Computed values

We ran r2SCAN on BaSi2O5 (space group Pnma) and found that its heat of formation is -3.2 eV per atom. Measurements on it find a formation enthalpy of -609 kcal/mol (298 K).

When Ni3W (space group P6_3/mmc, hexagonal) is calculated with r2SCAN, the cell volume per atom is 12 Å^3/atom.